Mg-substituted wurtzite GaN, 18.8% on cation sites, with 6.25% of N sites vacant to compensate, stress-free, Ga39Mg9N45 SQS supercell, one configuration, monodomain
functional: PBEsol
remark: the same calculation in r2SCAN+rVV10 missed its lab check
piezoelectric constant d33: 4.6 pm/V
piezoelectric constant d31: -2.2 pm/V
piezoelectric constant d15: -4.6 pm/V
piezoelectric constant d33,f of a clamped film (along c): 3.29 pm/V

gas-phase reaction WF5I → WF5 + I
functional: r²SCAN-D4//PBE0-D3(BJ)
bond dissociation enthalpy at 298 K: 205.2 kJ/mol

LaF3(0001) slab, reaction La* + 3 F* + THF(g) → La vacancy + LaF3(THF)(g) at a top La atom (originally bonded to 9 F), 1.33 nm² slab cell
functional: RPBE//r²SCAN+rVV10
remark: not checked against measurements
overall reaction energy per atom removed: 2.36 eV

MgO in Fm-3m, interstitial N, charge -1, no free-carrier scattering, 1e20 defects/cm³
functional: PBEsol (partly with r²SCAN force constants) + T-matrix and Boltzmann transport
remark: the same calculation in r2SCAN missed its lab check on dopants that give free carriers; the defect's scattering is probably a little low; rough, as an atom is too loosely held to be harmonic
mean phonon-defect scattering rate from the force-constant change alone (2 THz): 160 ns⁻¹
mean phonon-defect scattering rate from the force-constant change alone (3 THz): 46 ns⁻¹
mean phonon-defect scattering rate from the force-constant change alone (4 THz): 94 ns⁻¹
mean phonon-defect scattering rate from the force-constant change alone (6 THz): 140 ns⁻¹
mean phonon-defect scattering rate from the force-constant change alone (8 THz): 180 ns⁻¹
mean phonon-defect scattering rate from the force-constant change alone (12 THz): 220 ns⁻¹

clean Mo(110), reaction [C6H6N]* + Mo(NtBu)2(NMe2)2 → NMe2* + [C6H6N]Mo(NtBu)2(NMe2)* (Mo(NtBu)2(NMe2)2 = bis(tert-butylimido)bis(dimethylamido)molybdenum) at a full inhibitor layer of aniline (bound by aniline → C6H6N* + ½ H2; 2.6 per nm²), less one molecule per cell,, in-plane cell area 1.54 nm²
functional: r²SCAN+rVV10
remark: not checked against measurements
reaction energy (from the separated reactants to the adsorbed products): -1.76 eV

A15 V3Co, r²SCAN geometry
functional: LAK + Boltzmann transport with a constant relaxation time
remark: the same calculation in r2SCAN missed its lab check on Hall coefficients for a constant mean free path
ordinary weak-field Hall coefficient at 295 K (negative if electron-like): 1.36 ×10⁻¹⁰ m³/C

fully H-covered 4H-SiC(0001) with one adatom on each top Si site, reaction Si-H* + SiMe3(NMe2) → Si-SiMe3* + HNMe2 (SiMe3(NMe2) = (dimethylamino)trimethylsilane), 0.98 nm² supercell, gas pressure 10 Pa
functional: transition-state theory on rev-vdW-DF2//r²SCAN+rVV10
remark: this method missed its lab check on sticking probabilities; on the hexagonally stacked one of this polytype's two terraces
log10 of the net rate per site in s⁻¹, ignoring competing reactions (150 °C): -31.5
log10 of the net rate per site in s⁻¹, ignoring competing reactions (250 °C): -26.0
log10 of the net rate per site in s⁻¹, ignoring competing reactions (350 °C): -22.2
log10 of the net rate per site in s⁻¹, ignoring competing reactions (450 °C): -19.5

Al(EtCp)Cl2 adsorbed on Al-terminated RuAl(100)
functional: rev-vdW-DF2
remark: this method missed its lab check
adsorption energy (negative if bound): -2.49 eV
formation energy (against Al(s), CH4(g), HCl(g) and H2(g)): 2.23 eV

monoclinic HfO2 in P21/c, no. 14, point defect As(Hf), total magnetic moment 0 μB for q = +1 and 1 μB for q = 0
functional: DD-r²SCAN + one-dimensional multiphonon theory with HSE06 coupling
remark: one charge is never the lowest (negative U); from an extrapolated curve; other routes probably dominate; depends on where the coupling is taken; such values missed their lab check badly, and real capture can be far faster
direct multiphonon capture cross-section at 300 K (electron capture at charge +1): 4.5e-17 cm²

gaseous SnMe3(Me-amd), name: (N,N'-dimethylacetamidinato)trimethyltin
functional: r²SCAN-D4//ωB97X-D3(BJ)
remark: not checked against measurements; the ion is at best metastable
adiabatic electron affinity (the anion is rearranged): -0.21 eV
anion vertical detachment energy (the anion is rearranged): 1.48 eV

interstitial oxygen in amorphous indium gallium zinc oxide (In:Ga:Zn = 2:3:1), EF = Ec, μ = ½E(O2), O_a–O_b peroxo species when q = 0, r(O_a–Ga) = 1.93, 1.96 Å, r(O_b–Ga) = 2.00, 2.07 Å
functional: HSE06 (relaxed in HSE06)
remark: a learned potential made the glass; not checked against measurements, and a related check on crystals missed; one site in one model; includes a lasting rearrangement of the glass
formation energy (charge -1): 0.68 eV
formation energy (charge -2): -0.75 eV

Ge, (N(Ge) + Si(Ge)) complex, total magnetic moment 1 μB for q = 0 and 0 μB for q = -1
functional: r2SCAN
remark: such energies were too low in their lab check
vertical emission energy if radiative (electron capture at charge 0): 0.09 eV
vertical photoionization energy (hole release from charge 0): 0.36 eV